DFT results

Within DD-r2SCAN, iron on the titanium site in anatase (TiO₂) (net magnetization 4 μB (q = 0), 5 μB (q = -1)) (remark: such values missed their lab check) is found to have an emission width at 0 K (electron capture at charge 0) of 0.62 eV.
The carbon-antimony pair (Cᵢ–Sb_Si) in Si-I (net magnetization 0 μB (q = +1), 1 μB (q = 0)) was studied in DFT-r2SCAN (remark: such values missed their lab check), where its emission width at 0 K (electron capture at charge +1) equals 0.05 eV and its emission width at 0 K (hole capture at charge 0) equals 0.12 eV.
Within HISS, Ge on Hf's site in HfZrO4 in Pc (net spin 0 μB at charge 0 and 1 μB at charge -1) (remark: one charge is never the lowest (negative U); one vibration describes it poorly; the host also self-traps holes; such values missed their lab check) is found to have an emission width at 0 K (hole capture at charge -1) of 0.48 eV.
Within DD-r2SCAN, technetium on the indium site in c-In₂O₃ (In site in a shell of 6 O, mean radius 2.18 Å, charge states +2 and +1 with net moments of 2 μB and 3 μB respectively, the +2 state being metastable) (remark: such values missed their lab check) is found to have an emission width at 0 K (electron capture at charge +2) of 0.54 eV.
The magnesium-magnesium pair (Mg_Si–Mg_Si) in 4H-SiC in P6₃mc (one Si(h) and one Si(k) site, total magnetic moment 2 μB in charge state 0 and 3 μB in charge state -1, metastable configuration for charge -1) was studied in HISS (remark: the spin is unsure; may be a broken-symmetry spin state; such values missed their lab check), where its emission width at 0 K (electron capture at charge 0) equals 0.43 eV and its emission width at 0 K (hole capture at charge -1) equals 0.41 eV.
C on O's site next to La on Hf's site in monoclinic HfO2 in P21/c (on the O site with 4 Hf neighbours at a mean 2.20 Å, net spin 1 μB at charge -2 and 0 μB at charge -3, in a metastable form at charge -3) was studied in DFT-HSE06 (remark: the pair isn't bound at some charges; such values missed their lab check), where its emission width at 0 K (electron capture at charge -2) equals 0.47 eV.
Gold on the aluminum site in wurtzite AlN in P6₃mc (net magnetization 1 μB (q = -1), 0 μB (q = -2)) was studied in DFT-HSE06 (remark: such values missed their lab check), where its emission width at 0 K (electron capture at charge -1) equals 0.43 eV.
Within DFT-HSE06, the germanium-aluminum pair (Ge_Si–Al_Si) in quartz (SiO₂) in P3₂21 (net magnetization 1 μB (q = 0), 0 μB (q = -1)) (remark: such values missed their lab check) is found to have an emission width at 0 K (electron capture at charge 0) of 0.69 eV.
Within DFT-r2SCAN, chromium on the titanium site in tetragonal SrTiO₃ in I4/mcm (net magnetization 0 μB (q = +2), 1 μB (q = +1)) (remark: the same atoms are lower as another defect; depends on the cell's size; may include a distortion of the host itself; such values missed their lab check) is found to have an emission width at 0 K (electron capture at charge +2) of 0.50 eV.
Within DD-r2SCAN, Ge on Ga's site next to Li on Ga's site in wurtzite GaN in P63mc (net spin 1 μB at charge 0 and 0 μB at charge -1) (remark: such values missed their lab check) is found to have an emission width at 0 K (electron capture at charge 0) of 0.48 eV.
Within HISS, tantalum on the aluminum site in α-Al₂O₃ (overall spin moment 1 μB when the defect charge is -3, 0 μB when it is -4, metastable arrangement when it is -4) (remark: one charge is never the lowest (negative U); such values missed their lab check) is found to have an emission width at 0 K (hole capture at charge -4) of 0.66 eV.
Within DFT-HSE06, a zirconium interstitial in baddeleyite (ZrO₂) (net magnetization 1 μB (q = +1), 0 μB (q = 0)) (remark: the host also self-traps holes; such values missed their lab check) is found to have an emission width at 0 K (hole capture at charge 0) of 0.44 eV.
Within DD-r2SCAN, the vacancy-gallium pair (Va_As–Ga_As) in zinc blende GaAs in F4̄3m (overall spin moment 1 μB when the defect charge is -2, 0 μB when it is -3, metastable arrangement when it is -2) (remark: one charge is never the lowest (negative U); the same atoms are lower as another defect; such values missed their lab check) is found to have an emission width at 0 K (electron capture at charge -2) of 0.14 eV and an emission width at 0 K (hole capture at charge -3) of 0.10 eV.
Within HISS, the carbon-carbon pair (C_Si–C_Si) in β-Si₃N₄ (overall spin moment 1 μB when the defect charge is -1, 0 μB when it is -2, metastable arrangement when it is -1) (remark: one charge is never the lowest (negative U); such values missed their lab check) is found to have an emission width at 0 K (electron capture at charge -1) of 0.71 eV and an emission width at 0 K (hole capture at charge -2) of 0.67 eV.
Within DD-r2SCAN, lanthanum on the calcium site in fluorite CaF₂ (net magnetization 0 μB (q = -1), 1 μB (q = -2)) (remark: such values missed their lab check) is found to have an emission width at 0 K (hole capture at charge -2) of 0.56 eV.
The hydrogen-titanium pair (Hᵢ–Ti_Ga) in β-Ga₂O₃ in C2/m (Ga site in a shell of 6 O, mean radius 2.00 Å, charge states +2 and +1 with net moments of 0 μB and 1 μB respectively, the +1 state being metastable) was studied in DD-r2SCAN (remark: the pair isn't bound at some charges; the host also self-traps holes; such values missed their lab check), where its emission width at 0 K (hole capture at charge +1) equals 0.60 eV.
Phosphorus on the germanium site in quartz-type GeO₂ (net magnetization 1 μB (q = 0), 0 μB (q = -1)) was studied in DFT-HSE06 (remark: one charge is never the lowest (negative U); such values missed their lab check), where its emission width at 0 K (hole capture at charge -1) equals 0.52 eV.
Within DD-r2SCAN, aluminum on the yttrium site in cubic Y₂O₃ (Y site in a shell of 6 O, mean radius 2.28 Å, charge states 0 and -1 with net moments of 0 μB and 1 μB respectively) (remark: the host also self-traps holes; such values missed their lab check) is found to have an emission width at 0 K (hole capture at charge -1) of 0.57 eV.
C on O's site in MgO in Fm-3m (net spin 2 μB at charge 0 and 1 μB at charge -1) was studied in HISS (remark: such values missed their lab check), where its emission width at 0 K (electron capture at charge 0) equals 0.70 eV.
Within DD-r2SCAN, molybdenum on the tin site in rutile SnO₂ (net magnetization 0 μB (q = +2), 1 μB (q = +1)) (remark: such values missed their lab check) is found to have an emission width at 0 K (electron capture at charge +2) of 0.52 eV and an emission width at 0 K (hole capture at charge +1) of 0.50 eV.
The hydrogen-indium pair (Hᵢ–In_Zn) in wurtzite ZnO in P6₃mc (overall spin moment 1 μB when the defect charge is +1, 0 μB when it is 0, metastable arrangement when it is +1) was studied in HISS (remark: one charge is never the lowest (negative U); the pair isn't bound at some charges; such values missed their lab check), where its emission width at 0 K (hole capture at charge 0) equals 0.43 eV.
Within HISS, Li on Zn's site next to interstitial F in InGaZnO4 in P2/m (with its cations ordered, net spin 1 μB at charge -1 and 0 μB at charge -2) (remark: the pair isn't bound at some charges; such values missed their lab check) is found to have an emission width at 0 K (hole capture at charge -2) of 0.46 eV.
Sb on La's site in hexagonal La2O3 in P-3m1 (net spin 1 μB at charge +1 and 0 μB at charge 0) was studied in DD-r2SCAN (remark: one charge is never the lowest (negative U); such values missed their lab check), where its emission width at 0 K (electron capture at charge +1) equals 0.55 eV.